When a slab of Pca2_1 Hf0.5Zr0.5O2(111) in contact on both sides with the (111) surface of short-circuited platinum electrodes (6 cation planes thick, ordered alloy, fcc Pt strained to fit the film, abrupt single-domain model, polarization counted from cubic fluorite, with 1/2 H added for each outermost cation at its top interface, polarized toward the top interface, planes counted from the interface that the polarization points away from) is calculated with r²SCAN+rVV10 (remark: not checked against measurements; an electrode reconstructed), the electronic density of states D(EF) in cation layer 1 is 0.030 per eV per cation, the electronic density of states D(EF) in cation layer 2 is 0.0020 per eV per cation, the electronic density of states D(EF) in cation layer 3 is 0.00012 per eV per cation, the electronic density of states D(EF) in cation layer 4 is 0.00013 per eV per cation, the electronic density of states D(EF) in cation layer 5 is 0.0023 per eV per cation and the electronic density of states D(EF) in cation layer 6 is 0.038 per eV per cation.